Computed values

hexagonal diamond Si | DFT (LDA) | structural energy difference relative to the P43212 form: -115.5 meV atom⁻¹